{"compound": "PdPtRuTa", "space_group": "Pmmm", "method": "RPA@r2SCAN", "formation energy [eV/atom]": -0.50}
{"compound": "ZrWTe4", "space_group": "R3m", "method": "DFT-r2SCAN", "remark": "doubtful: it includes the strain energy of another functional's geometry", "formation energy [eV/atom]": -0.45}
{"compound": "CdRbClBr2", "space_group": "P2_1/m", "method": "r2SCAN+D3(BJ)-ATM", "formation energy [eV/atom]": -1.66}
{"compound": "ZnLiLa2Si2", "space_group": "P-6m2", "method": "DFT-r2SCAN", "formation energy [eV/atom]": -0.62}
{"compound": "Hf2TiNbN4", "space_group": "P2/m", "method": "r2SCAN+SOC", "formation energy [eV/atom]": -1.71}
{"compound": "ScLaMg6", "space_group": "P4/mmm", "method": "TPSS", "formation energy [eV/atom]": -0.07}
{"compound": "Rb5Na3S4", "space_group": "Pm", "method": "DFT-PBEsol", "formation energy [eV/atom]": -1.02}
{"compound": "ZnCdHgAsI3", "space_group": "Pm", "method": "PET-OMAD-S (machine-learned potential)", "formation energy [eV/atom]": -0.43}
{"compound": "Sn3S5Te", "space_group": "P3m1", "method": "SevenNet-0 (machine-learned potential)", "remark": "doubtful: it includes the strain energy of another functional's geometry", "formation energy [eV/atom]": -0.32}
{"compound": "AlTiCe2O6", "space_group": "R-3", "method": "DFT-PBEsol", "formation energy [eV/atom]": -3.21}
{"compound": "GaAu2Zr", "space_group": "I4/mmm", "method": "PET-OMAD-S (machine-learned potential)", "formation energy [eV/atom]": -0.49}
{"compound": "CdLuCsBr6", "space_group": "P312", "method": "DFT-PBEsol", "formation energy [eV/atom]": -1.66}